First-principles data

At the r2SCAN level, Cu$_2$SiSe$_2$Te in #44 shows a harmonic average of the effective mass of holes over crystal directions of 0.224 m0.